* AgPO3 in C2/m: HSE06 calculated energy band gap 1.93 eV
* YSbO4 in I41/a: HISS calculated energy band gap 5.78 eV
* ScAgSe2 in R3m, +1.5% uniaxial strain along [0001]: HSE06 calculated energy band gap 1.68 eV
* VH4O2BrCl in Cm: PBEsol+DMFT (remark: not the ground state) calculated energy band gap 3.58 eV
* NbSi in Cmcm: N12-SX calculated energy band gap 0.00 eV
* AlSb, +0.8% biaxial strain in the (110) plane: HSE06 calculated energy band gap 1.74 eV [measured: unstrained AlSb (sphalerite, F-43m): band gap = 1.58 eV (300 K, indirect)]
* scheelite-type CaSeO4: PBEsol calculated energy band gap 3.39 eV
* YGaSe2 in Pm: PBEsol+SOC calculated energy band gap 0.32 eV